Calculated properties

Calculations on tetragonal Si1 Zr2 [I4/mcm] with r²SCAN yield a resistivity at 300 K of a square wire 8 nm wide in r2SCAN of 20.0 μΩ cm.